Calculated properties

- the gas-phase protolysis Ru(acac)2(CO)2 + CH3CH(CH3)OH → Ru(CH3CH(CH3)O)(acac)(CO)2 + Hacac, Hacac: acetylacetone (enol), acac: acetylacetonate: collision-limit rate theory on PBE0-D3(BJ)//ωB97X-D3(BJ) (remark: the same calculation in ωB97M-V missed its lab check on rates; no saddle was found, and the real rate may be far lower) log10 rate constant (upper bound, cm3 molecule-1 s-1, 100 °C, high-P limit) -26.1, log10 rate constant (upper bound, cm3 molecule-1 s-1, 200 °C, high-P limit) -22.4, log10 rate constant (upper bound, cm3 molecule-1 s-1, 300 °C, high-P limit) -19.9, log10 rate constant (upper bound, cm3 molecule-1 s-1, 400 °C, high-P limit) -18.2
- OH/H2O-terminated GaN(0001) (3:1, one adsorbate on each top Ga atom), Cl atom (bonded to Ga of the surface; accepting an H bond from O) of reacted SiMe3Cl (split into C3H10OSi (with OH from the slab, with no bond to the surface) and Cl (on Ga)), adsorbed at an areal density of 0.95/nm²: r2SCAN on r2SCAN+rVV10 geometries (remark: the slab has an unscreened polarization field; the surface is metastable, as it has a lower form; other products may be lower) Bader charge on Cl in the ground state -0.63 e, final-state partial charge on Cl from Bader analysis, including the charge of the core hole 0.07 e, Bader electron gain ΔN of the adsorbate in response to core ionization (overestimates the transferred charge) 0.27
- In-Ga-O in the amorphous phase (In:Ga at. ratio 1:5), O atom (bonded to 4 Ga; 3.44 Å from the defect) at interstitial H (charge -1; as a hydroxyl; nearest metals Ga at 2.4 Å, Ga at 2.5 Å, Ga at 2.5 Å, Ga at 2.7 Å and Ga at 2.8 Å): HSE06 on r2SCAN geometries (remark: such values missed their lab check; a learned potential made the glass; metals trap two of the electrons, and in HSE06 such forms are almost never as stable as charge +1) ¹⁷O QCC (C_Q) -2.92 MHz
- reaction MoCp(CO)2(NO)* → MoCp(CO)(NO)* + CO* on Mo(321) precovered with 10.8 NH per nm², slab area 1.67 × 10⁻¹⁴ cm² per cell: RPBE//rev-vdW-DF2 (remark: the surface itself rearranges; an adsorbed state may be short-lived; it may split as it lands; the saddle has no imaginary mode on a rigid slab; an earlier saddle may be higher) activation energy from the adsorbed reactant 1.48 eV
- cleavage of the Si–Si bond in the Si cluster model SiF3-SiH2SiH3 by aqueous HF2⁻, associative attack at 1 molar etchant, with 3 more water molecules included explicitly: B3LYP-D4/C-PCM (remark: this method missed its lab check) increase in Gibbs energy at 25 °C across the pair of points setting the barrier in ωB97M-V 73.2 kJ mol⁻¹
- 4H-SiC, substitutional gold on the silicon site, 4H polytype, charge 0, spin 3/2, on the hexagonal site of Si, about C3v symmetry, nucleus: Si with 4 C at 1.86 to 1.88 Å, 3.11 Å from the atom with the most spin, mean of 3 alike: HSE06 site spin magnetisation (Voronoi-cell integration) 0.017 electrons, site-projected net spin of s character (PAW sphere) -0.001 electrons, local p-channel spin population (PAW-sphere projection) -0.003 electrons, d-orbital spin population in the atom's PAW sphere 0.010 electrons
- MgCp2 adsorbed on hydroxylated α-Al2O3(0001), with 15.3 bridging OH per nm², coverage 0.73 per nm², intact: ωB97M-V//r2SCAN+rVV10 (remark: not checked against measurements; partly dissociated, with a bond stretched by over 18%) adsorption energy, defined as E(adsorbate/surface) − E(surface) − E(free adsorbate) -1.12 eV
- [Co(H3SiO4)2(H2O)4]⁺ dissolved in water, octahedral, singlet, ligand bound by 2 O, protonated at O ×6; ligand, in any protonation state: silicate: B3LYP-D4/C-PCM with no outer waters highest vibrational wavenumber in the harmonic approximation 3815 1/cm